DFT results

Q: What does DFT (PBEsol) give for L12 Rh3V (biaxial ε_∥ = +2.4%, (111) plane)?
A: The density of states N(E) averaged over approximately E_F ± 0.2 eV is 0.631 states/eV per atom, the avg. Fermi velocity v_F is 4.649 10⁵ m/s, the strain energy per atom is 28.10 meV per atom and the average in-plane normal stress (+ tensile, − compressive) is 13.49 GPa.

Task: estimate the MACE-MPA-0 (machine-learned potential) result for CCdCr2 (#160).
Answer: formation energy 0.0 eV atom⁻¹

Task: estimate the MS1 result for RbScTe2 (#166).
Answer: volume per atom 35 Å3/atom

Q: What does r2SCAN meta-GGA give for Au6ZnGa (Cmmm) (+0.75% shear strain between [010] and [100])?
A: The density of states N(E) averaged over approximately E_F ± 0.2 eV is 0.276 states/eV per atom, the strain energy per atom is 0.103 meV per atom and the tangential stress is 0.251 GPa.